Calculated properties

Rb$_2$KTlCl$_4$ (P2/m) by r2SCAN+rVV10 => average volume per atom 33.1 Å^3/atom
K$_2$Ca$_2$Si$_2$O$_7$ (P$\bar{3}$1m) by r²SCAN => average volume per atom 13.4 Å^3/atom
ScTiPd$_2$ (Fm$\bar{3}$m) by r²SCAN => average volume per atom 16.8 Å^3/atom
RbAlVF$_6$ (Imma) by r2SCAN+U => average volume per atom 14.3 Å^3/atom
Pd$_6$CuIn (P4/mmm) by r²SCAN => average volume per atom 15.1 Å^3/atom
SrRhGa$_5$ (P4/mmm) by r²SCAN => average volume per atom 19.5 Å^3/atom
Nb$_6$SnBi (Pm$\bar{3}$) by r²SCAN => average volume per atom 18.9 Å^3/atom
SrNiIn3 (I4mm) by r²SCAN => average volume per atom 24.4 Å^3/atom